DFT results

Task: estimate the r²SCAN result for Mn interstitial migration in W (tungsten) [Pm-3n].
Answer: net Bader charge of the Mn atom in the transition state -0.44 e, Mn magnetic moment at the saddle point 0 μ_B, defect relaxation volume in the saddle-point configuration 15.4 Å^3 and shortest Mn-W interatomic distance at the saddle point 2.06 Å